Calculated properties

NbO2Cl in P2_1/m, (001) slab; r2SCAN+rVV10; semilocal ionisation potential IP = E_vac − E_V 8.43 eV; electron affinity E_ea calculated with a semilocal XC functional 5.43 eV
CsCo3O6 in P-31m; r²SCAN; theoretical density 4.69 g cm⁻³; ΔE vs. competing phases -15 meV/atom; cohesive energy 4.57 eV atom⁻¹
inverse perovskite La3InN, (211) slab; r2SCAN+rVV10; work function Φ 2.63 eV
RbC2 in P6_3/mmc; r2SCAN+rVV10; magnetization M 0.00 μB per atom
VMo2S4 in C2/m; r²SCAN; theoretical density 5.32 g cm⁻³; ΔE vs. competing phases 21 meV/atom; cohesive energy 4.95 eV atom⁻¹
GaAlS3 in Cmc2_1, (010) slab; r2SCAN+rVV10; E_vac − E_VBM 6.88 eV
Ge with 50% Si, doped with 10^19.2 cm⁻³ B, grown at 900 °C; HSE (25% exact exchange in Si, 33% in Ge) defect energies in mass action (remark: in holes, at the solubility limit); log10 of the maximum achievable doping in cm⁻³ 18.55
GaAsO4 in P-421m, gap: HSE06, wavelength: 589, thickness: 500; an independent-particle absorption spectrum (r2SCAN+rVV10, shifted to HSE06's gap); calculated absorption onset relative to the band gap 0.80 eV; polarization anisotropy of the absorption onset 0.77 eV; linear absorption coefficient at a wavelength of 589 nm 0.00 per μm; theoretical maximum solar cell efficiency for a film 500 nm thick 1.0 %; 589 nm refractive index 2.02; refractive-index anisotropy at 589 nm 0.055